When the reaction Si-O + NH3 → Si-NH2 + H-O of one molecule with one Si-O bond in porous organosilica glass (SiCOH) with Me/Si = 2/3 (simulation cell: Si₂₇C₁₈O₄₅H₅₄) (in the product state for one 1.64 Å bond selected for its low-energy transition state, attacked Si coordinated to 3 O and 1 C, leaving O to 2 Si at 128° to that bond) is calculated with r2SCAN+rVV10 (remark: the glass is a bond-switching model), the Bader charge on the attacked Si atom is 3.12 e, the QTAIM charge of the leaving O atom is -1.50 e, the partial charge (Bader) on the molecule's N is -1.60 e and the transferred-H Bader charge is 0.65 e.

We ran r2SCAN+rVV10 on the reaction Si-C + HF → Si-F + H-C of one molecule with one Si-C bond in hydrogenated amorphous silicon carbonitride (SiCN:H) with 39% H (modelled as Si36N22C28H54) (at one 1.91 Å bond picked as typical, with the attacked Si bonded to 1 N and 3 C, and the leaving C to 4 Si at angles of 99°, 102° and 108° to the bond, at the transition state) (remark: the glass is a bond-switching model) and found that its Bader charge on the attacked Si atom is 2.82 e, its QTAIM charge of the leaving C atom is -2.45 e, its partial charge (Bader) on the molecule's F is -0.78 e and its transferred-H Bader charge is 0.37 e.

When the reaction Si-Si + H2O → Si-OH + H-Si of one molecule with one Si-Si bond in amorphous SiO_x (x = 1.5) in a supercell of composition Si₄₄O₆₆ (at one 2.41 Å bond picked for a low transition state, with the attacked Si bonded to 2 O and 2 Si, and the leaving Si to 4 Si at angles of 97°, 118° and 121° to the bond, in the product) is calculated with r2SCAN+rVV10 (remark: the glass is a bond-switching model), the Bader charge on the attacked Si atom is 2.44 e, the QTAIM charge of the leaving Si atom is 0.90 e, the partial charge (Bader) on the molecule's O is -1.47 e and the transferred-H Bader charge is -0.62 e.

We ran r2SCAN+rVV10 on the reaction Si-C + NH3 → Si-NH2 + H-C of one molecule with one Si-C bond in amorphous SiOCN (hydrogen content 11 at.%, cell composition Si₄₀O₄₀N₁₈C₁₀H₁₄) (at one 1.88 Å bond picked as typical, with the attacked Si bonded to 2 O, 1 N and 1 C, and the leaving C to 2 H and 2 Si at angles of 106°, 106° and 129° to the bond, at the transition state) (remark: the glass is a bond-switching model) and found that its Bader charge on the attacked Si atom is 3.12 e, its QTAIM charge of the leaving C atom is -1.27 e, its partial charge (Bader) on the molecule's N is -1.48 e and its transferred-H Bader charge is 0.43 e.